* MgY3Ir2 (P4/mmm): PET-MAD-S 1.6 (machine-learned potential) bulk modulus B0 67 GPa